| Crystal | Symmetry | Case | Functional | Result |
|---|---|---|---|---|
| orthorhombic CoNi4Si10 | Immm | -2.4% biaxial strain in the (001) plane | DFT-PBEsol | longest distance from Si to its first shell of neighbours 2.347 Å; strain normal to the (001) plane 2.067 % |
| triclinic SiO2 | P1 | +1% biaxial strain in the (001) plane | DFT-PBEsol | longest distance from Si to its first shell of neighbours 1.654 Å; strain normal to the (001) plane -1.058 % |
| SnSi3 | Pmma | - | DFT-PBE | longest distance from Si to its first shell of neighbours 2.575 Å |
| monoclinic Pd2Ni2GeSi3 | Pm | -1.2% biaxial strain in the (010) plane | DFT-PBE | longest distance from Si to its first shell of neighbours 2.786 Å; strain normal to the (010) plane 2.057 % |
| orthorhombic SiGe | Ama2 | - | DFT-r2SCAN | longest distance from Si to its first shell of neighbours 2.420 Å |
| monoclinic W2MoSi6 | C2/m | +0.75% uniaxial strain along [100] | DFT-PBEsol | longest distance from Si to its first shell of neighbours 2.636 Å; mean transverse strain -0.127 % |
| orthorhombic SnSiO4 | Cmmm | - | DFT-PBE | longest distance from Si to its first shell of neighbours 1.883 Å |
| monoclinic SiGeO4 | P2_1 | -3% biaxial strain in the (001) plane | DFT-PBE | longest distance from Si to its first shell of neighbours 1.639 Å; strain normal to the (001) plane 1.368 % |
| HfMoCo2Si2 | Pmc21 | -0.75% biaxial strain in the (001) plane | DFT-PBE | longest distance from Si to its first shell of neighbours 2.702 Å; strain normal to the (001) plane 0.626 % |
| monoclinic MnSiN2 | Cm | -3% uniaxial strain along [001] | DFT-PBEsol | longest distance from Si to its first shell of neighbours 1.756 Å; mean transverse strain 0.664 % |
| orthorhombic NbNiSi4 | F222 | at 6 GPa | DFT-PBE | longest distance from Si to its first shell of neighbours 2.690 Å; change in volume -3.688 % |
| SnGe3Si2N8 | Pm | +1.6% biaxial strain in the (001) plane | DFT-PBEsol | longest distance from Si to its first shell of neighbours 1.824 Å; strain normal to the (001) plane -1.085 % |
| monoclinic Na2ZnSiO4 | Pc | -2.4% biaxial strain in the (001) plane | DFT-r2SCAN | longest distance from Si to its first shell of neighbours 1.641 Å; strain normal to the (001) plane 2.870 % |
| monoclinic PdNi3Ge2Si2 | Pm | -0.5% biaxial strain in the (001) plane | DFT-PBEsol | longest distance from Si to its first shell of neighbours 2.717 Å; strain normal to the (001) plane 0.493 % |
| orthorhombic HfNbTi2Si4 | Pmmm | at 7.5 GPa | DFT-r2SCAN | longest distance from Si to its first shell of neighbours 2.938 Å; change in volume -5.111 % |
| orthorhombic MgSiN2 | - | - | DFT-PBEsol | longest distance from Si to its first shell of neighbours 1.762 Å |
| orthorhombic Gd2GeSi | Amm2 | +0.8% biaxial strain in the (001) plane | DFT-PBEsol | longest distance from Si to its first shell of neighbours 2.570 Å; strain normal to the (001) plane -0.329 % |
| monoclinic SiGe5N8 | Pm | +2.4% biaxial strain in the (001) plane | DFT-PBEsol | longest distance from Si to its first shell of neighbours 1.818 Å; strain normal to the (001) plane -2.029 % |
| MnP-type NiSi | Pnma | -0.8% biaxial strain in the (001) plane | DFT-PBEsol | longest distance from Si to its first shell of neighbours 2.641 Å; strain normal to the (001) plane 0.838 % |
| orthorhombic PdNiSi2 | Pmc2_1 | - | DFT-PBEsol | longest distance from Si to its first shell of neighbours 2.706 Å |
| monoclinic Ge4Si5C5 | Cm | -3.6% uniaxial strain along [100] | DFT-r2SCAN | longest distance from Si to its first shell of neighbours 2.311 Å; mean transverse strain 0.968 % |
| monoclinic Si8CGe7 | C2 | +0.75% biaxial strain in the (001) plane | DFT-r2SCAN | longest distance from Si to its first shell of neighbours 2.422 Å |
| orthorhombic NbWSi4 | Amm2 | +2.4% biaxial strain in the (010) plane | DFT-r2SCAN | longest distance from Si to its first shell of neighbours 3.254 Å; strain normal to the (010) plane -1.925 % |
| monoclinic Pt8GeSi7 | Pm | -2.4% biaxial strain in the (001) plane | DFT-PBE | longest distance from Si to its first shell of neighbours 2.942 Å; strain normal to the (001) plane 2.800 % |
| monoclinic SnGeSi2O8 | C2 | +1% biaxial strain in the (010) plane | DFT-r2SCAN | longest distance from Si to its first shell of neighbours 1.627 Å; strain normal to the (010) plane -0.414 % |
| orthorhombic ZrTaSiGe | Pmmm | - | DFT-PBE | longest distance from Si to its first shell of neighbours 2.710 Å |
| monoclinic SnSi4Ge5 | Cm | +1.5% uniaxial strain along [001] | DFT-PBE | longest distance from Si to its first shell of neighbours 2.463 Å; mean transverse strain -0.221 % |
| monoclinic GeSi5N8 | Pm | -2% biaxial strain in the (010) plane | DFT-r2SCAN | longest distance from Si to its first shell of neighbours 1.745 Å; strain normal to the (010) plane 0.889 % |
| CrB-type YSi | Cmcm | +2.4% biaxial strain in the (100) plane | DFT-PBE | longest distance from Si to its first shell of neighbours 2.554 Å; strain normal to the (100) plane -1.528 % |
| orthorhombic W3Mo2Si10 | Fmmm | - | DFT-r2SCAN | longest distance from Si to its first shell of neighbours 2.633 Å |
| ZrTi7Si8 | Amm2 | - | DFT-PBEsol | longest distance from Si to its first shell of neighbours 3.108 Å |
| Zr2TiPdSi4 | Pm | +1.5% uniaxial strain along [001] | DFT-r2SCAN | longest distance from Si to its first shell of neighbours 3.406 Å; mean transverse strain -0.453 % |